Calculated properties

At the B3LYP-D4/C-PCM with 12 explicit outer waters level, [Si(C6H6O7)(OH)3]⁻ in aqueous solution (trigonal bipyramidal, singlet, ligand bound by 1 alcohol O and 1 carboxyl O, protonated at carboxyl O ×2; ligand, in any protonation state: citrate) shows a mean bond length from Si to the ligand's alcohol O of 1.689 Å, an average Si–O(carboxyl) bond length of 1.888 angstrom, an average Si–OH bond length of 1.692 angstrom, a count of donated hydrogen bonds to outer-sphere water of 4 and a number of HOH···solute hydrogen bonds from the outer waters of 8.
At the HSE06 on r²SCAN geometries level, Ge:Ga (Fd-3m, 3.12 at.% substitutional, N_Ga = 1.4×10²¹ cm⁻³) (neutral dopants in a periodic supercell, undoped r2SCAN lattice parameters, without SOC, CBM taken at L) (remark: not checked against measurements) shows an energy separation of the Γ valley from the lowest conduction band minimum in the undoped crystal of -0.047 eV, a shift of the Γ-point conduction band valley relative to E_C after doping of 0.025 eV, an energy of the Δ valley (0.81 of the way from Γ to X) above the conduction band minimum in the undoped host of 0.323 eV and a doping-induced shift of the conduction band valley at 0.81 of the way from Γ to X relative to the band edge of -0.029 eV.
At the r²SCAN+rVV10//rev-vdW-DF2 level, the reaction Mo(acac)3(g) + 1/4 Al(CH3)3(g) → Mo(s) + 1/4 Al(acac)(CH3)2(g) + 5/2 CH3CHCHC(CH3)O(g) + 3/2 CO2(g) (acac: acetylacetonate) (remark: this method missed its lab check, putting depositions too far uphill) shows an electronic energy change of the reaction, ΔE of 2.34 eV, a Gibbs free energy of reaction at 200 °C and 1 bar partial pressure of each gas of -0.23 eV, a Gibbs free energy of reaction at 300 °C and 1 bar partial pressure of each gas of -0.73 eV and a Gibbs free energy of reaction at 400 °C and 1 bar partial pressure of each gas of -1.23 eV.
According to PBE0-D3(BJ), gaseous Cu(acac)(NCMe) (NCMe: acetonitrile, acac: acetylacetonato) has a magnitude of the dipole moment of 5.74 D, an energy of the highest-lying occupied molecular orbital of -5.26 eV, a theoretical ε_LUMO − ε_HOMO of 4.65 eV, a zero-point correction of 418.0 kJ mol⁻¹, a standard absolute molar entropy, 298 K of 513 J/(mol K) and a harmonic wavenumber of the most intense infrared absorption of 1659 1/cm.